DFT-r2SCAN gives tetragonal PdIn5 (space group P4/mmm) (+1.5% strain applied along the [110] axis) a lattice constant a of 4.642 Å, a lattice constant c of 7.026 Å, a density of 7.467 g/cm³, a mean distance to the nearest neighbour of 2.833 Å, a shortest distance from In to its first shell of neighbours of 2.792 Å and a longest distance from In to its first shell of neighbours of 3.313 Å.
DFT-HSE06 predicts that tetragonal CsSrP (space group P4/nmm) (using the CsCaP cell parameters) has an elastic constant C33 of 48.54 GPa, an elastic constant C44 of 6.70 GPa, a Poisson's ratio (Hill average) of 0.331, a longitudinal speed of sound in a polycrystal of 3.391 km/s, a transverse speed of sound in a polycrystal of 1.705 km/s and an elastic Debye temperature of 174.0 K.
DFT-HSE06 predicts that orthorhombic LaPdPtGe2 (space group F222) (ordered variant in I-4m2) has a density of states within about 0.4 eV of the Fermi level of 0.458 states/eV per atom.
DFT-r2SCAN predicts that rhombohedral Zn2GeO4 (-3% strain applied along the [0001] axis) has a lowest optical phonon at the zone centre (negative if imaginary) of 64.52 cm⁻¹.